Calculated properties

1. rhombohedral zinc indium gallium oxide ZnInGaO4 in R3m, no. 160, Mg incorporated on the In sublattice, ordered model, charge -1, no free-carrier scattering, 1e20 defects/cm³, 300 K, relaxation-time approximation: PBEsol (partly with r2SCAN force constants) + T-matrix and Boltzmann transport (remark: the same calculation in r2SCAN missed its lab check on dopants that give free carriers; the defect's scattering is probably a little low; the real, disordered material conducts heat much less well) phonon frequency (below which 50% of the heat is carried) 1.6 THz, phonon mean free path (below which 50% of the heat is carried) 210 nm
2. gas-phase ion-pair formation e⁻ + MoOCl(NEtMe) → MoO(NEtMe)⁺ + Cl⁻ + e⁻: B2GP-PLYP-D3(BJ)//ωB97X-D3(BJ) (remark: not checked against measurements; a ground state's spin is unsure) thermochemical threshold energy at 0 K 7.98 eV
3. B2H6 adsorbed on hydroxylated monoclinic HfO2(-111), with 2.3 terminal OH and 2.3 bridging OH per nm², coverage 0.76 per nm², intact: rev-vdW-DF2//r2SCAN+rVV10 (remark: not checked against measurements; at best metastable, as a reacted form is lower in r2SCAN+rVV10) adsorption energy (negative if bound) -0.47 eV
4. 3C-SiC, vacant C site, 3C polytype, charge +1, spin 1/2, about Cs symmetry, nucleus: Si with 4 C at 1.88 to 1.89 Å, 5.44 Å from the atom with the most spin, mean of 4 alike: DD-PBE0 on HSE06 geometries (remark: the isotropic part lacks core polarization) isotropic ²⁹Si hyperfine coupling a -9.77 MHz, axial ²⁹Si hyperfine coupling b (A∥ = a + 2b) -1.24 MHz
5. α-cristobalite SiO2(101) at a single-silanol coverage of 4.9 groups/nm², etch step (*O)3SiCl + H2O(g) → (*O)3Si(OH) + HCl(g) (H2O replacing Cl), 1.63 nm² cell: HSE06-D3(BJ)//r2SCAN+rVV10 theoretical gap of the thin slab with its surface states (before the step) 7.70 eV, highest occupied level of the slab (before the step, relative to vacuum) -9.13 eV, lowest unoccupied level of the slab (before the step, relative to vacuum) -1.43 eV, theoretical gap of the thin slab with its surface states (at the transition state) 6.43 eV, theoretical gap of the thin slab with its surface states (after the step, with any gaseous product gone) 7.76 eV, highest occupied level of the slab (after the step, with any gaseous product gone, relative to vacuum) -9.22 eV
6. monoclinic Ga2O3, As incorporated on the O sublattice, charge 0, spin 1/2, on the O site with 3 Ga at a mean 1.91 Å, about Cs symmetry, nucleus: As with 3 Ga at 2.26 to 2.34 Å, part of the defect and with the most spin: hybrid DFT (HSE06) (remark: this charge is never the stable one; the isotropic part lacks core polarization; in a test radical the isotropic part was over 25% off the all-electron value) isotropic ⁷⁵As hyperfine coupling a 272 MHz, axial ⁷⁵As hyperfine coupling b (A∥ = a + 2b) 230 MHz
7. chlorine atom adsorbed on the Al termination of Al3Ta(110), 1.4 Cl atoms/nm², most stable site: RPBE on rescaled rev-vdW-DF2 geometries (remark: the same calculation in rev-vdW-DF2 missed its lab check on pure metals) adsorption energy (Cl taken from gaseous HCl minus ½ H2, negative if exothermic) -1.26 eV
8. CF2 adsorbed on amorphous Si2N2O with 1.7 NH2, 3.4 OH and 3.4 NH per nm², coverage 0.85 per nm², reacted: its C on 1 N and 1 Si, inserted into a surface bond, and in the surface 1 Si-N bond opened: rev-vdW-DF2//r2SCAN+rVV10 (remark: not checked against measurements; one small patch, and a learned potential made the glass; the surface is metastable, as it has a lower form; other products may be lower) reactive adsorption energy from the gas (negative if exothermic) -2.22 eV
9. Cl adsorbed on clean Ni(111), coverage 19.2 nm⁻², 0.62 nm² cell: r2SCAN+rVV10 (remark: a lower structure may exist; a rebuilt layer, which a real surface needn't reach) mean Bader charge (added Cl bonded to 2 Ni) -0.55 e, mean Cl-Ni bond length (added Cl bonded to 2 Ni) 2.264 Å
10. β-Si3N4, Si on the N site paired with Si on the N site, charge 0, on the N site with 3 Si at 1.73 Å, atom: N with 3 Si at 1.76 Å, 3.1 Å from the defect: PBEsol ΔSCF on r2SCAN geometries (remark: such values missed their lab check) core-level N 1s binding-energy shift (relative to the same site in the perfect crystal) 0.32 eV, core-level N 1s binding-energy shift (relative to the mean over N's sites in the perfect crystal) 0.04 eV
11. interstitial N at the coincidence interface of Pnma NiSi(010) with two sheets of graphene, one solute atom per 1.13 nm², matched at 4:21 surface cells, rotated by 12.6°, graphene strained by 2.4% and 1%: rev-vdW-DF2 (remark: not checked against measurements; an idealized interface, with no sites tried inside the graphene) segregation energy from an interstitial site in bulk NiSi (negative if bound) (most stable site) -2.79 eV
12. aqueous [Mn(C2H6O7P2)(H2O)4] complex, octahedral, sextet, ligand bound by 2 phosphoryl O, protonated at alcohol O and phosphoryl O ×2; ligand, in any protonation state: 1-hydroxyethane-1,1-diphosphonate: B3LYP-D4/C-PCM with no outer waters O-H bond length of the most positive H 0.973 Å, zero-point energy 536.6 kJ/mol, coordination number of Mn 6
13. zinc-blende AlSb, C incorporated on the Al sublattice: r2SCAN+rVV10 unpaired electrons (charge +1) 0.0, unpaired electrons (charge 0) 1, unpaired electrons (charge -1) 0.0, local moment on the C atom (charge 0, in its PAW sphere) 0.14 μB
14. Hf(OMe)4 adsorbed on Si(100)-(2×1), with one Cl on each dimer atom, coverage 0.85 per nm², intact: HSE06-D3//r2SCAN+rVV10 (remark: not checked against measurements; counts from the monomer, though the vapour can be largely dimers; at best metastable, as a reacted form is lower in r2SCAN+rVV10) adsorption energy (negative if bound) -0.50 eV
15. single In atom adsorbed on a suspended h-BN monolayer: dielectric-dependent range-separated hybrid r2SCAN (remark: such values missed their lab check) transition level above valence band (+1/0) 3.58 eV, transition level relative to the vacuum level (+1/0) -4.26 eV
16. Si0.5Ge0.5(100)-(2×1), with one F on each dimer atom, etch step (*Si)GeF3 + HF(g) → *SiH + GeF4(g) (HF breaking the last Ge-Si back bond; once the site has reacted with 2 F2), at a site where one Ge atom starts bonded to F at 1.70, F at 1.74, F at 1.75, Si at 2.38 Å, 1.22 nm² cell: ωB97M-V//r2SCAN+rVV10 (remark: r2SCAN+rVV10 missed its lab check on barriers; one random arrangement of the alloy) activation barrier (from the adsorbed state) 2.35 eV, transition-state energy (relative to the separated reactants) 2.01 eV, reverse barrier (from the adsorbed products) 2.46 eV, overall barrier (largest rise from any state to a later one, desorption included) 2.35 eV
17. clean (0001) face of Al2O3 in the alpha phase, C atom (in C3H8N; bonded to 2 H, N and C) of the adsorbed product of the step Hf(NEtMe)4 → Hf(NEtMe)3* + NEtMe*, coverage 0.73 per nm²: r2SCAN+rVV10 (remark: the product may have lower forms) shortest bond length C-H 1.09 Å, longest bond length C-H 1.11 Å, bond length C-N 1.44 Å, bond length C-C 1.53 Å, height above the adsorbate-free surface's top heavy atom 3.0 Å
18. RuF(ads) on Ru(0001): rev-vdW-DF2 (remark: this method missed its lab check) formation energy (against Ru(s), HF(g) and H2(g)) 0.25 eV
19. the gas-phase dissociative ionization e⁻ + BH2(SMe) → BH2⁺ + SMe + 2 e⁻: B2GP-PLYP-D3(BJ)//ωB97X-D3(BJ) (remark: not checked against measurements) thermochemical threshold energy at 0 K 12.88 eV
20. clean W(110) surface, reaction SiH3(nBu) → C4H11Si* + H* (by C-H scission; SiH3(nBu) = butylsilane), 1.13 nm² cell: r2SCAN+rVV10 Bader charge of the reacting W atom at the transition state 0.35 e, Bader charge of the reacting C atom at the transition state -0.19 e, Bader charge of the reacting H atom at the transition state -0.22 e
21. Cl2-induced oxidation in water of the Si–Ge linkage in a Si(GeH3)(OH)2–GeH3 cluster representing SiGe, 3 further explicit waters, etchant at 1 mol/L, one-step oxidation: LC-ωPBE-D3(BJ)/SMD//B3LYP-D4 (remark: this method missed its lab check; ωB97M-V's barriers for Ge and SiGe are far above those from measured etch rates) Gibbs energy barrier at 25 °C (largest rise from the reactants or any minimum reached first) 90.6 kJ/mol, log10 of the Eyring rate per bond in s⁻¹ (25 °C, 1 mol/L of etchant) -3.1
22. Co(0001) with Cu in a quarter of its top layer: RPBE (remark: the added element's arrangement is assumed) work function 4.69 eV
23. scission of the Si-N bond of Si(NH2)3-NH2 (a Si3N4 model cluster) by HF2⁻ in aqueous solution, 3 further explicit waters, etchant at 1 mol/L, associative path: ωB97M-V/SMD//B3LYP-D4 (remark: this method missed its lab check) Gibbs energy of the reactant complex relative to the separated reactants (25 °C) 19.1 kJ/mol, Gibbs energy of the first transition state relative to the separated reactants (Si-F forms, 25 °C) 31.9 kJ/mol, Gibbs energy of the first intermediate relative to the separated reactants (adduct, 25 °C) -24.0 kJ/mol, Gibbs energy of the second intermediate relative to the separated reactants (adduct, 25 °C) -24.1 kJ/mol, Gibbs energy of the second transition state relative to the separated reactants (Si-N breaks, 25 °C) -1.2 kJ/mol, Gibbs energy of the product complex relative to the separated reactants (25 °C) -64.7 kJ/mol
24. amorphous indium gallium oxide with an atomic In:Ga ratio of 1:2, In atom (bonded to 5 O at 2.06 to 2.24 Å), defect-free, quenched sample 2: DFT (r2SCAN) (remark: such values missed their lab check, which had only other elements; a learned potential made the glass) quadrupole coupling C_Q of ¹¹⁵In 117 MHz, field-gradient asymmetry η 0.49